Calculated properties

Crystal, Space group, Method, Density [g/cm^3], Formation energy ΔEcp relative to the most competing phases [meV per atom], E_coh per atom [eV atom⁻¹]
Ca6Y2O9, "P-31m, no. 162", r²SCAN, 3.78, 62, 6.07